DFT results

1. BaBeSiO4 in P63, #173: HSE06 computed least direct gap 6.62 eV
2. CH3NH3SnI3 in R3m, #160: HSE06 computed least direct gap 1.13 eV
3. PmO(NO3) in Pmmn, #59: HSE06 (remark: 4f levels left out) computed least direct gap 3.96 eV
4. Mg3WN4 in Cmcm: r2SCAN computed least direct gap 3.58 eV
5. Li10Tl2S7 in P3m1, #156: r²SCAN+rVV10 computed least direct gap 0.90 eV
6. CsMnO4 (cesium permanganate) in Pnma, #62: r2SCAN computed least direct gap 2.46 eV
7. Ba3V2O8 (barium orthovanadate) in R-3m, #166: r²SCANh computed least direct gap 5.31 eV, density 5.19 g/cm³; vs experimental value: optical gap = 4.0 eV (rhombohedral, fundamental absorption boundary, optical absorption), density = 5.14 g/cm³ (hexagonal, 298 K)
8. Cs5PtCl3 in P-62m, #189: HSEsol computed least direct gap 2.52 eV, density 4.27 g/cm³, energy above competing phases 141 meV/atom
9. Ag3Al2Te4I in P1, #1: r²SCANh computed least direct gap 2.22 eV, density 5.31 g/cm³, energy above competing phases 23 meV/atom
10. HgSe (mercury selenide) in Pnma, #62: HSE06 computed least direct gap 1.97 eV; vs experimental value: HgSe (F-43m): band gap = 0.0 eV (zero-gap material)
11. NaGeON in Pca21: HSE06 computed least direct gap 4.61 eV
12. AgTaSe2 in P63/mmc: HSEsol computed least direct gap 0.75 eV, density 9.70 g/cm³, energy above competing phases 121 meV/atom
13. LiAuO2 in C2/m, #12: HSE06 computed least direct gap 3.40 eV
14. BaY2S4 in Cmcm, #63: r2SCAN computed least direct gap 1.94 eV
15. TlTaF6 in R-3, #148: HSE06 computed least direct gap 6.99 eV, density 5.64 g/cm³, energy above competing phases 9 meV/atom
16. KDyS2 in R-3m: HSE06 (remark: 4f levels left out) computed least direct gap 3.88 eV